Calculated properties

S4SrTb2 [Pnma] was studied in DFT (r2SCAN), where its shear modulus G equals 33.4 GPa, its E equals 84.8 GPa, its Poisson's ratio (μ) equals 0.27, its mass density equals 5.11 g/cm³, its incompressibility K equals 59.9 GPa and its elastic anisotropy (universal index) equals 0.29. As measured, it has a density of 5.16 g/cm³ (CaFe2O4 type, X-ray density).